Computed values

aminated monoclinic HfO2(001) surface with 3.8 NH2 and 3.8 OH groups per nm² (all in bridging sites), reaction O-H* + MoF6 → O-MoF5* + HF, 10 Pa gas pressure, 1.06 nm² cell
functional: transition-state theory on r2SCAN+rVV10
remark: this method missed its lab check on sticking probabilities; a lower path may exist; includes a surface proton's move; the slab has a lower form
log10(r_net / s⁻¹) per site at 150 °C, competing reactions neglected: 1.7
log10(r_net / s⁻¹) per site at 250 °C, competing reactions neglected: 3.9
log10(r_net / s⁻¹) per site at 350 °C, competing reactions neglected: 3.7
log10(r_net / s⁻¹) per site at 450 °C, competing reactions neglected: 3.3